ZrCo2Si2 (space group I4/mmm) was studied in r2SCAN meta-GGA, where its cell volume per atom equals 13.3 Å3/atom.